Computed values

MoSeTe (R3m), 2D form, 4 monolayers by GGA-PBEsol (remark: doubtful) → work function 5.4 eV
manganese phosphorus triselenide (MnPSe3) (R-3), 2D form, 1L nanosheet by rev-vdW-DF2 (remark: not the ground state) → work function 5.0 eV
titanium hydride (TiH2), (111) slab, thickness t ≈ 10 Å by LDA → work function 4.6 eV
tellurium (Te) (Pm-3m), (001) facet, 12.8 Å thick by LDA → work function 5.0 eV; vs experiment: Te (A8, P3121): work function 4.76 eV (photoelectric)
YNi2Ge2(100) (I4/mmm), 4.1 Å thick by GGA-PBE → work function 4.3 eV
Y2AlSi2(100) (Immm), 6.1 Å thick by GGA-PBE → work function 3.6 eV
LiFeAs, (100) film, about 8 Å thick, with Na for the outermost Li by GGA-PBE → work function 3.2 eV
zirconium (Zr), (0001) slab, ~8 Å thick, outermost Zr replaced by Ta by r²SCAN → work function 4.3 eV
MoSiC2(11-20) (R3m), 7.8 Å thick by GGA-PBE → work function 4.6 eV
MnCoGe(11-20) (P6_3/mmc), 6.0 Å thick by GGA-PBEsol → work function 4.8 eV
LaHg2 (P6/mmm), (11-20) surface, 12.5 Å film by GGA-PBEsol → work function 3.9 eV
germanium diselenide (GeSe2) (P-3m1), 2D form, 1L nanosheet by PBE+D3(BJ) → work function 5.5 eV
GeYSbTe4, sheet by HSE03 (remark: doubtful: the step to a band edge, which was taken from another method's bands, may not hold here) → work function 3.5 eV
molybdenum mononitride (MoN) (P6_3/mmc), (10-10) facet, 4.9 Å thick by GGA-PBEsol → work function 4.6 eV; vs experiment: MoN (phase not stated): work function 5.33 eV (capacitor top electrode material)
CuAuSn, (001) film, about 13 Å thick, with In for the outermost Sn by AM05 → work function 4.1 eV
Sr2CuO4, (001) slab, ~12 Å thick, indexed on the ordered crystal's axes, outermost Sr replaced by Ca by GGA-PBEsol → work function 4.5 eV